Crystal & Symmetry & Case & Theory & Remark & Result \\
\hline
bare MgO(100) modified by 2:1 F-for-O replacement (2.8/nm²) & - & recoil ejection of MgF from the surface, kick along the outward normal to the group MgF as a whole with ligands that it shared with its neighbours, which has 3 Mg-F and 1 F-Mg bonds to the surface and whose Mg is outermost, 1.41 nm² cell at 0 K & r2SCAN molecular dynamics & not checked against measurements & kinetic energy left in the outward centre-of-mass motion of MgF once free of the surface, estimated for a recoil of 15.66 eV 0.42 eV \\
aqueous Si-O hydrolysis of low-k OSG (cluster model Si(CH$_3$)(OH)$_2$-OSiH$_3$) & - & neat H₂O, 6 added explicit H₂O, direct route other than the lowest-lying one located, no intermediate adduct & ωB97M-V/SMD//B3LYP-D4 & this method missed its lab check & activation free energy at 25 °C (largest rise from the reactants or any earlier minimum) 109.8 kJ mol⁻¹ \\
InAl3As4 & P-43m & Ni on Al's site, an ordered alloy & HSE06 hybrid DFT & this method missed its lab check & maximum stable charge state 0.00 e; lowest value of q among the stable charge states -2 e \\
m-hafnium dioxide & - & Mg$_\text{i}$ defect, defects of charge +2, no scattering by free electrons or holes, mean over crystal directions & PBEsol (partly with r2SCAN force constants) + T-matrix and Boltzmann transport & the same calculation in r2SCAN missed its lab check on dopants that give free carriers; the defect's scattering is probably a little low; the host's anharmonic force constants fit less well than usual & lattice thermal conductivity κ$_L$ (300 K, 1e17 defects/cm³) 13.1 W/m-K; phonon thermal conductivity at room temperature and a defect density of 1 × 10¹⁸ cm⁻³ 13.1 W/m-K; phononic thermal conductivity at room temperature with 1 × 10¹⁹ defects per cubic centimetre 12.8 W/m-K; k$_{ph}$ (300 K, defect conc. 1e20 cm⁻³) 10.7 W/m-K; lattice part of the thermal conductivity at room temperature with 1 × 10²¹ defects per cm³ 5.91 W/m-K \\
scission by HF(aq) with HCl(aq) of the Si–N bond in the Si(NHSiH$_3$)(NH$_2$)$_2$-NHSiH$_3$ cluster model of SiN_x & - & 3 additional explicit water molecules, 1 M preassociated etchant, associative pathway & r2SCAN-D4/SMD//B3LYP-D4 & this method missed its lab check; probably overstates the barrier, as another protonated group would leave first; ωB97M-V's Si-N barriers are far below those from measured etch rates & activation free energy at 25 °C (largest rise from the reactants or any earlier minimum) 46.6 kJ mol⁻¹; common logarithm of the transition-state theory (TST) rate per bond per second with 1 molar pre-associated etchant at 25 °C 4.6 \\
α-cristobalite SiO$_2$(101) surface with 4.9 single silanol groups/nm² & - & reaction Al-O-H* + InMe3 → Al-O-InMe2* + CH4 (next cycle's ligand exchange; following O-H* + AlMe3 → O-AlMe2* + CH4 and then O-AlMe2* + H2O → O-AlMe(OH)* + CH4 and then O-AlMe(OH)* + H2O → O-Al(OH)2* + CH4; the grafted Al is bonded to one O and one OH of the surface), cell area 1.63 nm² & r2SCAN+rVV10 & the reference surface relaxed to a lower form; the starting fragment isn't quite the equation's & d_In–O (newly formed bond, final state) 2.29 Å \\
beta-Si3N4 & P63/m & B on Si's site next to C on Si's site, net spin 1 μB at charge -2 and 0 μB at charge -3 & r2SCAN meta-GGA & the pair isn't bound at some charges; one vibration describes it poorly; from an extrapolated curve; such barriers missed their lab check, and real ones can be far lower & classical activation energy for hole capture at charge -3, from the CC diagram 1.28 eV \\
a-InGaZnO (In:Ga:Zn = 3:2:1) & - & O atom (bonded to 3 In; 3.49 Å from the defect) at interstitial H (charge -1; as a hydroxyl; nearest metals Ga at 2.4 Å, Ga at 2.5 Å, In at 2.6 Å, In at 2.9 Å and Ga at 3.3 Å) & HSE06 on r2SCAN geometries & such values missed their lab check; a learned potential made the glass; metals trap two of the electrons, and in HSE06 such forms are almost never as stable as charge +1 & ¹⁷O quadrupolar coupling constant C_Q 6.27 MHz \\
(110)-oriented GaP with a clean surface & - & etch step (*Cl)2(*PH)GaCl → the surface without it + GaCl3(g) (GaCl3 leaving; once the site has reacted with 3 HCl), 1.25 nm² supercell & r2SCAN+rVV10 & - & zero-point correction to the reaction energy to the separated products -0.05 eV \\
4H-carborundum & - & defect pair of vanadium replacing silicon and the fluorine interstitial, 4H polytype, charge +1, spin 1/2, on the quasi-cubic site of Si, about C1 symmetry, nucleus: Si with 4 C at 1.82 to 1.97 Å and 1 V at 2.57 Å, 2.57 Å from the atom with the most spin & HSE06 hybrid DFT & the isotropic part lacks core polarization & isotropic hyperfine interaction with the ²⁹Si nucleus -17.3 MHz; silicon-29 dipolar hyperfine coupling constant (A∥ − A$_{iso}$)/2 -0.53 MHz \\
the reaction Ti(CH3)Cl3* → Ti(CH2)Cl3* + H* on Si-terminated C54-TiSi2(111) precovered with 8.8 CH3 per nm² & - & 1.36 nm² cell & harmonic transition-state theory on r2SCAN+rVV10//rev-vdW-DF2 & the same calculation in rev-vdW-DF2 missed its lab check on clean surfaces' barriers; the surface itself rearranges; the layer rearranges into a higher form than its reference, and a lower one may exist; may include a further rebuilding of the surface; may be too fast, as any rise to the separated fragments isn't counted & common logarithm of the reaction probability per surface collision from the gas phase at 300 °C, layer blocking not included -19.3 \\
gaseous YH(NEtMe)2 & - & name: bis(ethylmethylamido)hydridoyttrium & binary-encounter-Bethe (BEB) theory on G0W0 levels//ωB97X-D3(BJ) & not checked against measurements & total cross section for ionization by electron impact at 8 eV 0.0262 Å²; total cross section for ionization by electron impact at 10 eV 1.12 Å²; total cross section for ionization by electron impact at 12 eV 2.72 Å²; total cross section for ionization by electron impact at 15 eV 5.93 Å²; total cross section for ionization by electron impact at 20 eV 12.4 Å²; total cross section for ionization by electron impact at 30 eV 21.2 Å² \\
non-crystalline In$_2$O$_3$ & - & In atom (bonded to 6 O; 3.46 Å from the defect) at an O vacancy (charge +2; the missing O was bonded to 4 In; nearest metals In at 2.1 Å, In at 2.1 Å, In at 2.6 Å, In at 3.0 Å and In at 3.5 Å) & HSE06 on r2SCAN geometries & such values missed their lab check, which had only other elements; a learned potential made the glass & ¹¹⁵In C_Q 345 MHz \\
alpha-aluminium oxide & - & C$_\text{O}$–Hf$_\text{Al}$, charge +1, atom: C with 1 O at 1.73 Å, 3 Al at 1.97 to 2.01 Å and 1 Hf at 2.17 Å, part of the defect & r2SCAN ΔSCF & such values missed their lab check & initial-state component of the C 1s XPS chemical shift, referenced to carbon substituting for aluminum in the +1 charge state -7.79 eV \\
copper (Cu) & Fm$\bar{3}$m & (111) cleavage through a layer of substitutional Sn on Cu sites, Γ_Sn = 6.03 nm⁻² (1 per 3 primitive 2D cells), cell charge q = 0, cleaved between atomic planes spaced by 2.06 Å & r2SCAN+rVV10 on r2SCAN geometries & not checked against measurements & change in work of separation per Sn solute atom vs. the undoped crystal, without surface relaxation -1.27 eV; peak cohesive stress in unrelaxed cleavage, approximated by the stress at r2SCAN's peak-stress opening 15.9 GPa; relative change in maximum cleavage stress with respect to the pristine crystal, estimated at the separation where the r²SCAN traction peaks -34.0 % \\
diamond cubic elemental silicon & - & Bi$_\text{Si}$–V$_\text{Si}$, charge +1, spin 1, about Cs symmetry, nucleus: Si with 4 Si at 2.36 Å, 5.92 Å from the atom with the most spin, mean of 2 alike & HSE06 hybrid DFT & the ground state is unsure; the isotropic part lacks core polarization & smallest-magnitude principal value of the ²⁹Si hyperfine tensor -3.43 MHz; intermediate-magnitude principal value of the ²⁹Si hyperfine tensor -3.55 MHz; ²⁹Si A-tensor eigenvalue of greatest magnitude -6.84 MHz \\
copper dialuminide (CuAl$_2$) & I4/mcm & niobium diffusing by the vacancy mechanism, substitutional on the Al site, paired with V_Al & r2SCAN meta-GGA & - & Q$_B$(Nb, TS) from Bader charge analysis 0.55 e; μ(Nb) at the transition state 0 μ_B; saddle-point relaxation volume -4.2 Å3; shortest Nb–Cu separation in the transition-state geometry 2.51 Å; shortest Nb–Al separation in the transition-state geometry 2.78 Å \\
OOH adsorbed on Ru(0001) precovered with 5.9 C2H5 per nm² & - & 1.02 nm² cell & optB88-vdW//rev-vdW-DF2 & the same calculation in rev-vdW-DF2 missed its lab check on clean surfaces; an adsorbed state may be short-lived; a bond is so stretched that an adsorbate may be little more than its pieces; includes a transfer of charge that depends on the cell, and is probably overstated & change in adsorption energy relative to the clean surface (positive = weaker binding) 0.66 eV \\
moly disilicide (MoSi$_2$) & I4/mmm & (001) cleavage through a layer of interstitial O, C11b structure, O sheet of 2.44 nm⁻² or 1 per 4 primitive surface cells, uncharged cell, fracture plane between atomic layers spaced 1.33 Å, Si outermost on each face & RPBE on rescaled r2SCAN geometries & not checked against measurements & segregation energy per O atom from the bulk to the relaxed fracture surface (negative for an embrittler) -4.02 eV; relative change in relaxed W$_{sep}$ vs. the pure crystal -35.5 %; energy per unit cross-sectional area to cleave into two relaxed surfaces 2.80 J m⁻² \\
a-InZnO (In:Zn = 2:1) & - & Zn atom (bonded to 4 O; to 5 O without the defect; 3.34 Å from the defect) at interstitial H (charge -1; as H on metal; nearest metals Zn at 1.7 Å, In at 2.1 Å, In at 3.0 Å, Zn at 3.3 Å and In at 3.9 Å) & r2SCAN meta-GGA & such values missed their lab check; a learned potential made the glass; usually not the lowest form at this charge & ⁶⁷Zn NMR quadrupolar coupling parameter C_Q 27.3 MHz; EFG asymmetry parameter η 0.50 \\
bare W(110) slab & - & O atom (in C3NiO3; bonded to C) of the adsorbed product of the step Ni(CO)4 → Ni(CO)3* + CO*, θ = 0.88 nm⁻² & RPBE ΔSCF on r2SCAN+rVV10 geometries & not checked against measurements; the product may have lower forms; a charge-transfer final state, so the main line may lie higher & O 1s binding energy shift relative to O bonded to C in gas-phase Ni(CO)$_4$ (work function of the adsorbate-free surface added) -2.79 eV \\
HfO$_2$ on SiO$_2$ (both amorphous) & - & Si atom (bonded to 4 O at 1.59 to 1.72 Å; 3.8 Å from the defect's centre; 1.7 Å into the amorphous SiO2 from the interface) at an O vacancy with added H (charge +3; 0.9 Å into the amorphous HfO2 from the interface) in a stack & HSE06 ΔSCF & atoms' shifts narrowly missed their lab check; one small model of the interface; includes a wider rearrangement of the stack; atoms move off their sites; the passivant doesn't stay bonded at the defect; the frozen core made Si's shifts 12% too large in test molecules & ΔBE(Si 2p) vs. the interior mean of defect-free amorphous SiO$_2$ 1.46 eV \\
hydrolytic Si–F scission in Si(OH)$_3$-F by H$_3$O⁺ under acidic aqueous conditions & - & 4 additional explicit water molecules, 1 M etchant, associative pathway, not the lowest path found & PBE0-D3(BJ)/SMD//B3LYP-D4 & this method missed its lab check; probably too high, as the hydronium must stay beside the bond & activation free energy at 25 °C (largest rise from the reactants or any earlier minimum) 91.3 kJ mol⁻¹ \\
HfCp2Cl adsorbed on Hf/N-terminated HfN(100) & - & - & RPBE//rev-vdW-DF2 & the same calculation in rev-vdW-DF2 missed its lab check & ΔE$_{form}$ (ref. Hf(s), CH$_4$(g), HCl(g), H$_2$(g)) 10.13 eV \\